## Pnma PtSi(100) on top of Pa-3 PtP2(100)
r²SCAN+rVV10 results
minimum interfacial distance: 2.21 Å
interface dipole potential: -0.30 eV

## F-43m ScPtSb(110) on top of P6222 CrSi2(10-10)
r²SCAN+rVV10 results
minimum interfacial distance: 2.60 Å

## Cmcm SrSn(010) on top of P-31m CaSb2O6(10-11)
r²SCAN+rVV10 results
minimum interfacial distance: 2.27 Å
interface dipole potential: -3.46 eV

## Pnma FeB(110) on top of Fm-3m MnO(100)
r²SCAN+rVV10 results
minimum interfacial distance: 1.97 Å
interface dipole potential: 1.55 eV

## P-421c Pd4Se(001) on top of Fm-3m BaSe(100)
r²SCAN+rVV10 results
minimum interfacial distance: 2.48 Å
interface dipole potential: 1.57 eV

## Pm-3m ScPt3(111) on top of P3121 AlAsO4(0001)
r²SCAN+rVV10 results
minimum interfacial distance: 1.99 Å
interface dipole potential: 0.09 eV

## Immm V3B4(001) on top of F-43m VFeSb(110)
r²SCAN+rVV10 results
minimum interfacial distance: 2.24 Å
interface dipole potential: 0.02 eV

## Fm-3m Au(111) on top of Cmc21 Si2N2O(010)
r²SCAN+rVV10 results
minimum interfacial distance: 2.22 Å
interface dipole potential: -0.64 eV

## Fd-3m C(110) on top of F-43m TiPtGe(110)
r²SCAN+rVV10 results
minimum interfacial distance: 2.00 Å

## P63/mcm Sc5Ge3(10-10) on top of Fd-3m Co3O4(110)
r²SCAN+rVV10 results
minimum interfacial distance: 1.98 Å
interface dipole potential: -2.04 eV

## Cmcm ScGe(010) on top of C2/c VS4(11-1)
r²SCAN+rVV10 results
minimum interfacial distance: 2.40 Å
interface dipole potential: -1.67 eV

## P-3m1 HfTe2(0001) on P4/ncc Sr3SiO5(100)
r²SCAN+rVV10 results
minimum interfacial distance: 3.26 Å
interface dipole potential: 1.26 eV